Crystal & Space group & Method & Result \\
\hline
BaIrO2 & Cmcm & r2SCAN & Bader partial charge averaged over Ba sites 1.56 e; Bader partial charge averaged over Ir sites 0.70 e; Bader partial charge averaged over O sites -1.13 e \\
cubic GaIrNb$_6$ & Pm$\bar{3}$ & r2SCAN & Bader partial charge averaged over Nb sites 0.52 e; Bader partial charge averaged over Ir sites -2.20 e; Bader partial charge averaged over Ga sites -0.94 e \\
rhombohedral SnSc$_2$MnO$_6$ & R3 & r2SCAN+U & Bader partial charge averaged over Mn sites 1.53 e; Bader partial charge averaged over Sc sites 2.11 e; Bader partial charge averaged over Sn sites 2.51 e; Bader partial charge averaged over O sites -1.38 e \\
tetragonal Rh$_3$CrLa$_2$As$_4$ & P$\bar{4}$m2 & r2SCAN & Bader partial charge averaged over La sites 1.58 e; Bader partial charge averaged over Cr sites 0.76 e; Bader partial charge averaged over Rh sites -0.58 e; Bader partial charge averaged over As sites -0.55 e \\
tetragonal CuRbBr$_3$ & I4/mmm & r2SCAN+U+rVV10 & Bader partial charge averaged over Rb sites 0.87 e; Bader partial charge averaged over Cu sites 0.70 e; Bader partial charge averaged over Br sites -0.52 e \\
triclinic IrNiCu$_2$O$_6$ & P1 & r2SCAN+U & Bader partial charge averaged over Cu sites 1.26 e; Bader partial charge averaged over Ni sites 1.40 e; Bader partial charge averaged over Ir sites 2.19 e; Bader partial charge averaged over O sites -1.02 e \\
monoclinic lead(IV) chloride & C2/c & r2SCAN+rVV10 & Bader partial charge averaged over Pb sites 1.69 e; Bader partial charge averaged over Cl sites -0.42 e \\
monoclinic Ru$_2$Ag$_3$LiO$_6$ & C2/m & r2SCAN & Bader partial charge averaged over Li sites 0.90 e; Bader partial charge averaged over Ag sites 0.52 e; Bader partial charge averaged over Ru sites 1.86 e; Bader partial charge averaged over O sites -1.03 e \\
rhombohedral silicon oxide phosphate & R$\bar{3}$ & r2SCAN & Bader partial charge averaged over Si sites 3.39 e; Bader partial charge averaged over P sites 3.94 e; Bader partial charge averaged over O sites -1.62 e \\
triclinic C$_4$H$_{10}$N$_4$Na$_2$O$_7$ & P$\bar{1}$ & r2SCAN+rVV10 & Bader partial charge averaged over Na sites 0.90 e; Bader partial charge averaged over C sites 0.40 e; Bader partial charge averaged over O sites -0.93 e; Bader partial charge averaged over N sites 0.05 e; Bader partial charge averaged over H sites 0.29 e \\
triclinic MoScSr$_2$O$_6$ & P$\bar{1}$ & r2SCAN+U & Bader partial charge averaged over Sr sites 1.63 e; Bader partial charge averaged over Sc sites 2.09 e; Bader partial charge averaged over Mo sites 2.66 e; Bader partial charge averaged over O sites -1.33 e \\
orthorhombic PtBa$_2$F$_6$ & Cmce & r2SCAN & Bader partial charge averaged over Ba sites 1.74 e; Bader partial charge averaged over Pt sites 1.09 e; Bader partial charge averaged over F sites -0.76 e \\